With HSE06, we obtain for CaNiAs$_{2}$O$_{7}$ (space group P2$_{1}$/c, #14) a phonon mean free path at 50% cumulative lattice thermal conductivity at 300 K (BTE, HSE06) of 16.3 nm and a fractional four-phonon scattering rate Γ$_{4}$/Γ$_{tot}$ of heat-carrying phonons at 300 K from the HSE06 Boltzmann transport equation (BTE) of 13.0 %.

With HSE06, we obtain for spinel Ni$_{2}$GeO$_{4}$ a phonon mean free path at 50% cumulative lattice thermal conductivity at 300 K (BTE, HSE06) of 188.6 nm and a fractional four-phonon scattering rate Γ$_{4}$/Γ$_{tot}$ of heat-carrying phonons at 300 K from the HSE06 Boltzmann transport equation (BTE) of 3.4 %.

Calculations on calcium gallium tin nitride (Ca$_{2}$GaSnN) (space group P2$_{1}$/m, #11) with HSE06 yield a phonon mean free path at 50% cumulative lattice thermal conductivity at 300 K (BTE, HSE06) of 36.7 nm, a fractional four-phonon scattering rate Γ$_{4}$/Γ$_{tot}$ of heat-carrying phonons at 300 K from the HSE06 Boltzmann transport equation (BTE) of 9.2 % and a κ$_{L}$/κ$_{L}$,bulk for a grain size of 50 nm (HSE06, 300 K) of 59.4 %.

Calculations on vanadium oxide (V$_{4}$O$_{7}$) (space group P-1, #2) with HSE06 yield a phonon mean free path at 50% cumulative lattice thermal conductivity at 300 K (BTE, HSE06) of 56.1 nm and a fractional four-phonon scattering rate Γ$_{4}$/Γ$_{tot}$ of heat-carrying phonons at 300 K from the HSE06 Boltzmann transport equation (BTE) of 2.5 %.

Calculations on CdIn4Sb4S (space group R3m) with HSE06 yield a phonon mean free path at 50% cumulative lattice thermal conductivity at 300 K (BTE, HSE06) of 104.1 nm, a fractional four-phonon scattering rate Γ$_{4}$/Γ$_{tot}$ of heat-carrying phonons at 300 K from the HSE06 Boltzmann transport equation (BTE) of 22.6 % and an increase in lattice thermal conductivity on isotopic purification at 300 K (HSE06) of 0.28 %.

Calculations on cobalt gallium oxide (CoGa$_{2}$O$_{4}$) (space group Fd-3m, #227) with HSE06 yield a phonon mean free path at 50% cumulative lattice thermal conductivity at 300 K (BTE, HSE06) of 185.4 nm and a fractional four-phonon scattering rate Γ$_{4}$/Γ$_{tot}$ of heat-carrying phonons at 300 K from the HSE06 Boltzmann transport equation (BTE) of 3.7 %.

With HSE06, we obtain for CuCrTeO$_{6}$ (space group P4$_{2}$nm, #102) a phonon mean free path at 50% cumulative lattice thermal conductivity at 300 K (BTE, HSE06) of 88.5 nm and a fractional four-phonon scattering rate Γ$_{4}$/Γ$_{tot}$ of heat-carrying phonons at 300 K from the HSE06 Boltzmann transport equation (BTE) of 4.9 %.

Calculations on scandium gallium telluride (Sc$_{2}$GaTe) (space group Cmcm, #63) with HSE06 yield a phonon mean free path at 50% cumulative lattice thermal conductivity at 300 K (BTE, HSE06) of 28.3 nm and a fractional four-phonon scattering rate Γ$_{4}$/Γ$_{tot}$ of heat-carrying phonons at 300 K from the HSE06 Boltzmann transport equation (BTE) of 10.0 %.

Calculations on CrGeSbO6 (space group P42nm) with HSE06 yield a phonon mean free path at 50% cumulative lattice thermal conductivity at 300 K (BTE, HSE06) of 123.6 nm and a fractional four-phonon scattering rate Γ$_{4}$/Γ$_{tot}$ of heat-carrying phonons at 300 K from the HSE06 Boltzmann transport equation (BTE) of 2.1 %.

Calculations on zirconium vanadium oxide (ZrVO$_{4}$) (space group P2/c, #13) with HSE06 yield a phonon mean free path at 50% cumulative lattice thermal conductivity at 300 K (BTE, HSE06) of 22.4 nm and a fractional four-phonon scattering rate Γ$_{4}$/Γ$_{tot}$ of heat-carrying phonons at 300 K from the HSE06 Boltzmann transport equation (BTE) of 4.2 %.

Calculations on tin vanadium oxide (SnV$_{3}$O$_{9}$) (space group Cc, #9) with HSE06 yield a phonon mean free path at 50% cumulative lattice thermal conductivity at 300 K (BTE, HSE06) of 3.4 nm, a fractional four-phonon scattering rate Γ$_{4}$/Γ$_{tot}$ of heat-carrying phonons at 300 K from the HSE06 Boltzmann transport equation (BTE) of 45.9 % and an increase in lattice thermal conductivity on isotopic purification at 300 K (HSE06) of 0.04 %.

With HSE06, we obtain for calcium vanadium oxide (Ca$_{5}$VO$_{6}$) (space group C2/m, #12) a phonon mean free path at 50% cumulative lattice thermal conductivity at 300 K (BTE, HSE06) of 63.1 nm, a fractional four-phonon scattering rate Γ$_{4}$/Γ$_{tot}$ of heat-carrying phonons at 300 K from the HSE06 Boltzmann transport equation (BTE) of 7.2 % and an increase in lattice thermal conductivity on isotopic purification at 300 K (HSE06) of 1.31 %.